DFT results

With DFT-HSE06, we obtain for neutral Va_{O} (site 1 of 3) in Zr₃Ba₂O₈ [C2/m] (26-atom cell) a calculated largest energy gap near the Fermi level of 3.435 eV and a calculated occupied-unoccupied gap of 1.587 eV.
With evGW@r2SCAN, we obtain for Mo_{Ta} in B-Ta₂O₅ (25% Mo) (remark: doubtful) a calculated largest energy gap near the Fermi level of 2.071 eV. Measurements on undoped Ta2O5 (phase not stated) find a band gap of 3.9 eV.
With PBEsol+D3, we obtain for N_{O} (next to 1 Mg, 2 Sn and 1 Zn) in Sn₂Zn₃MgO₈ [C2/m] (1 in 16) a calculated largest energy gap near the Fermi level of 0.801 eV and a calculated occupied-unoccupied gap of 0.000 eV.
Calculations on HgC₄N₂H₄Br₂ [C2/m] with GW (G0W0@r2SCAN) yield a calculated largest energy gap near the Fermi level of 4.399 eV and a calculated occupied-unoccupied gap of 4.399 eV.